Calculated properties

Crystal & Space group & System & Method & Calculated lowest direct bandgap [eV] \\
\hline
tetragonal Pb2F2ClBr & P4mm, tetragonal & +3% uniaxial strain parallel to [100] & DFT (PBE) & 2.996 \\
orthorhombic Hf3N2O3 & Cmcm, orthorhombic & at a pressure of 6 GPa & optB88-vdW & 3.466 \\
monoclinic AlInO3 & C2/m, monoclinic & - & HSE06@PBE & 3.585 \\
NbOBrI & - & nanosheet, +1.5% in-plane biaxial strain & DFT (PBEsol) & 0.965 \\